Within r²SCAN+rVV10, rutile TiO2 with 4 Al for Ti and 2 O vacancies in 12 formula units (lowest arrangement found, stress-free) (remark: not checked against measurements) is found to have an energy relative to 0.667 rutile TiO2 + 0.167 corundum Al2O3 of 280.4 meV per formula unit.